r²SCAN run on underdense amorphous InGaZnO4 of density 4.75 g/cm³, O atom (bonded to 3 In; to 4 In without the defect; 3.60 Å from the defect) at an O vacancy (charge 0; the missing O was bonded to 1 In, 1 Ga and 1 Zn; nearest metals In at 1.5 Å, Zn at 1.7 Å, Ga at 2.7 Å, Zn at 2.9 Å and Zn at 3.5 Å) (remark: such values missed their lab check; a learned potential made the glass; includes a lasting rearrangement of the glass) finished: quadrupole coupling C_Q of ¹⁷O = 2.05 MHz, field-gradient asymmetry η = 0.57